Calculated properties

At the DFT-r2SCAN level, Ti2Mo2CN (Imm2) shows a volume of 13 Å³/atom.

At the DFT-HSE06 level, SrLaY2Co (P4/mmm) shows a density of states within about 0.4 eV of the Fermi level of 0.887 states/eV per atom.